Calculated properties

Crystal & Symmetry & Case & Functional & Remark & Result \\
\hline
reaction SiN(CH3)2* + H* → HN(CH3)2* + Si* on Si-terminated hexagonal MoSi2(10-11) & - & - & optB88-vdW//rev-vdW-DF2 & not checked against measurements & reaction energy (each species adsorbed separately) 0.30 eV \\
HCl adsorbed on α-cristobalite SiO2(101) with 4.9 Si-H per nm² & - & coverage 0.61 per nm², intact & CCSD(T)-corrected RPA+rSE//r2SCAN+rVV10 & not checked against measurements & adsorption energy (negative if bound) -0.22 eV \\
an antiparallel bilayer of PtS2 on HfS2 midway between AbC AcB and AbC BaC stacking & - & sites lettered from the bottom, anions in capitals, strained to a common lattice & optB86b-vdW & not checked against measurements & electrostatic potential step (vacuum above minus below) -69.8 mV \\
Rh(111) (clean surface) & - & O atom (in C4MoO4; bonded to C; O-C 1.17 Å) of reacted Mo(CO)6 (split into C4MoO4 (on Rh) and 2 × CO (on Rh)), coverage 1.01 per nm² & PBEsol ΔSCF on r2SCAN+rVV10 geometries & not checked against measurements; other products may be lower & core-level O 1s binding-energy shift (relative to O bonded to C in gaseous hexacarbonylmolybdenum, after adding the adsorbate-free surface's work function) -3.48 eV \\
low-density amorphous structure of InGaZnO4 at 5.53 grams per cubic centimetre & - & O atom (bonded to 1 Ga and 2 Zn; 2.49 Å from the defect) at an O vacancy holding two H (charge 0; as two H on metals; the missing O was bonded to 2 In and 2 Zn; nearest metals In at 2.0 Å, Zn at 2.2 Å, In at 2.3 Å, Zn at 2.5 Å and Zn at 3.5 Å) & DFT (r2SCAN) & such values missed their lab check; a learned potential made the glass & quadrupole coupling C_Q of ¹⁷O 5.22 MHz; field-gradient asymmetry η 0.36 \\
Ti_6 cluster on the clean MgO(100) surface & - & lowest form found, unreacted with the surface & rev-vdW-DF2 & the same calculation in r2SCAN+rVV10 missed its lab check & binding energy per atom against isolated adatoms (positive if bound) 1.79 eV; energy to detach one atom as an isolated adatom 2.09 eV; energy per atom relative to the bulk metal 1.81 eV; binding energy per atom against free atoms (positive if bound) 3.57 eV; energy to split into adsorbed clusters of 4 and 2 atoms 2.77 eV; energy to split into adsorbed clusters of 3 and 3 atoms 3.67 eV \\
InCl2(OH)⁺ → OH⁺ + InCl2 (gas phase) & - & - & ωB97M-V//ωB97X-D3(BJ) & not checked against measurements & dissociation energy at 0 K 5.84 eV \\
bare W(110) slab & - & bis(cyclopentadienyl)dimethylhafnium adsorbed on a full inhibitor layer of aniline (bound by aniline → C6H6N* + ½ H2; 2.0 per nm²), less one molecule per cell,, 1.48 nm² cell, gas at 10 Pa & transition-state theory on rev-vdW-DF2//r2SCAN+rVV10 & not checked against measurements; with estimated vibrations & log10 of the equilibrium fractional coverage by the intact molecule, ignoring reactions (250 °C) -0.3 \\
free-standing (001) nanosheet of β-Ga2O3 (C2/m) containing 6 layers of cations & - & indexed on a 12.2 × 3.0 × 5.8 Å cell, 2×1 cell, with 2 HF taken up on each face per 37 Å² cell & LDA on r2SCAN+rVV10 geometries & not checked against measurements; sensitive to the arrangement of H & magnitude of the difference between its faces' vacuum levels 0.00 eV \\
W(CF3)Cl4 + Cl⁻ channel of DEA to gaseous W(CF3)Cl5 & - & - & ωB97M-V//ωB97X-D3(BJ) & not checked against measurements & thermochemical threshold energy at 0 K -1.57 eV \\
Si4O5N2-covered Si(001) & - & interstitial H (charge -1; 4.2 Å into the amorphous Si4O5N2 from the interface; nearest its centre are H at 0.0 Å, Si at 1.5 Å and H at 1.6 Å) in a stack & PBEsol on HSE06 geometries & atoms' shifts narrowly missed their lab check; one small model of the interface & initial-state O 1s binding-energy shift caused by the defect (one atom 3.5 Å from the defect's centre) -0.31 eV; initial-state O 1s binding-energy shift caused by the defect (one atom 3.6 Å from the defect's centre) -0.59 eV; initial-state Si 2p binding-energy shift caused by the defect (mean over 2 atoms 3.7 Å from the defect's centre) -1.14 eV; initial-state Si 2p binding-energy shift caused by the defect (one atom 3.9 Å from the defect's centre) -0.54 eV; initial-state Si 2p binding-energy shift caused by the defect (one atom 4.2 Å from the defect's centre) -0.78 eV; initial-state N 1s binding-energy shift caused by the defect (one atom 4.2 Å from the defect's centre) -0.54 eV \\
Ti & P63/mmc & P on Ti's site at the I2 stacking fault on (0001) & DFT (r2SCAN) & this method missed its lab check & change in the fault energy per 1% of sites (estimated for a dilute random solution) -28.1 mJ/m² \\
a Si dangling bond (backed by three C) near the interface of SiO2 on the polar faces of 4H-SiC (model 2) & - & 0.8 Å into the 4H-SiC from interface 1, the Si face, (0001), of 4H-SiC against SiO2 & hybrid DFT (HSE06) & one site in one model; shallow levels aren't counted & stable charge with the Fermi level at the VBM of 4H-SiC 1 e; stable charge with the Fermi level at the CBM of 4H-SiC -1 e \\
gas-phase ion-pair formation e⁻ + BMe2(NEt2) → BMe(NEt2)⁺ + CH3⁻ + e⁻ & - & - & r2SCAN-D4//ωB97X-D3(BJ) & not checked against measurements & thermochemical threshold energy at 0 K 9.63 eV \\
dimerized Si0.5Ge0.5(100) (2×1) with one H at each end of every dimer, after O adsorption at an areal density of 1.6 atoms per nm² & - & reaction H2O(g) → O(surface) + H2(g), 1.23 nm² cell & rev-vdW-DF2//r2SCAN+rVV10 & r2SCAN+rVV10 missed its lab check on metals; a rebuilt layer, which a real surface needn't reach; one random arrangement of the alloy & mean reaction energy (from zero up to this coverage) -1.07 eV \\
amorphous Al2O3 with 7.2 OH per nm² & - & BCl3 adsorbed, 1.11 nm² cell & r2SCAN+rVV10 & not checked against measurements; includes a surface proton's move; one patch of a glass that a learned potential made; the slab has a lower form & molecular adsorption energy (negative if bound) -1.87 eV \\
BHF2(ads) → BF2(ads) + H(ads) on the Ru(0001) surface & - & - & harmonic transition-state theory on rev-vdW-DF2 & this method missed its lab check on barriers & log10 of the backward rate constant in s⁻¹ (300 °C, per site at unit coverages) 11.8; log10 of the reaction probability per collision from the gas (300 °C) 0.0 \\
gas-phase ion-pair dissociation e⁻ + ReS3 → ReS2⁺ + S⁻ + e⁻ & - & - & r2SCAN-D4//ωB97X-D3(BJ) & not checked against measurements; a ground state's spin is unsure & thermochemical threshold energy at 0 K 11.41 eV \\
gas-phase dissociation GaHMeCl⁺ → GaHCl⁺ + CH3 & - & - & ωB97M-V//ωB97X-D3(BJ) & not checked against measurements & dissociation energy at 0 K 0.91 eV \\
PbZnBa & P6_3/mmc & r2SCAN structure & LAK + Boltzmann transport with a constant mean free path & not checked against measurements & transverse orbital magnetoresistance Δρ/ρ (averaged over three axes, with field times mean free path at 100 T nm) 3.4 %; transverse orbital magnetoresistance Δρ/ρ (averaged over three axes, with field times mean free path at 1000 T nm) 120 %; longitudinal orbital magnetoresistance Δρ/ρ (averaged over three axes, with field times mean free path at 100 T nm) 0.38 %; longitudinal orbital magnetoresistance Δρ/ρ (averaged over three axes, with field times mean free path at 1000 T nm) 4.2 % \\
Ta(NtBu)(NEt2)3 adsorbed on hydroxylated monoclinic HfO2(-111), with 2.3 terminal OH, 2.3 bridging OH and 2.3 H2O per nm² & - & coverage 0.57 per nm², intact & rev-vdW-DF2//r2SCAN+rVV10 & not checked against measurements & adsorption energy (negative if bound) -1.10 eV \\
F-adsorbed InP(110) (θ = 20.4 F/nm², initially adsorbate-free surface) & - & 1.47 nm² cell & r2SCAN+rVV10 & a rebuilt layer, which a real surface needn't reach & mean Bader charge (added F bonded to 1 P) -0.81 e; mean F-P bond length (added F bonded to 1 P) 1.561 Å \\
NH2/NH-terminated β-Si3N4(0001) (6.0 NH2 nm⁻², 6.0 NH nm⁻²) & - & band of the bend of NH bonded to Mo and N (the lower in wavenumber of 2 such; one mode per cell) at the reacting site after the step N-MoF5* + N2H4 → N-MoF4(NHNH2)* + HF (earlier: MoF6 binds at N-H and loses F as HF; one surface proton had also moved), 1.5 nm² cell & r2SCAN+rVV10 & such values missed their lab check in r2SCAN+rVV10; the product may have lower forms; less sure, as it couples to atoms that were held & harmonic wavenumber 688 cm-1 \\
amorphous mixed oxide of indium, gallium and zinc in the atomic proportions 4:2:3 & - & Ga atom (bonded to 5 O; 3.74 Å from the defect) at an O vacancy holding one H (charge -1; as H on metal; the missing O was bonded to 3 In and 1 Zn; nearest metals In at 2.2 Å, In at 2.2 Å, Zn at 2.3 Å, In at 2.3 Å and Ga at 3.2 Å) & DFT (r2SCAN) & such values missed their lab check; a learned potential made the glass; it may ionize in a larger cell; metals trap two of the electrons, and in HSE06 such forms are almost never as stable as charge +1 & quadrupole coupling C_Q of ⁷¹Ga -7.9 MHz; field-gradient asymmetry η 0.64 \\